Computed values

r2SCAN-D4//ωB97X-D3(BJ) predicts that the gas-phase dissociation AlMe2(NHMe) → AlMe2 + NHMe (remark: not checked against measurements) has a bond dissociation energy D_0 of 4.06 eV.